Simulation summary

With DFT (PBEsol), we obtain for Al$_{2}$Pd$_{2}$Sr (1 0 5) (space group I4/mmm) a γ$_{surf}$ of 1.00 J/m^2. Calculations on the (010) surface of CrAlGe (space group Fdd2) with r2SCAN meta-GGA yield a γ$_{surf}$ of 0.99 J/m^2. Calculations on the (010) surface of Li2Cd3GeTe3SeS2 (space group P1) with r2SCAN+rVV10 yield a γ$_{surf}$ of 0.37 J/m^2. Calculations on CdGe$_{2}$P$_{4}$Zn (1 0 3) (space group I$\bar{4}$) with r2SCAN meta-GGA (remark: may be polar) yield a γ$_{surf}$ of 0.85 J/m^2.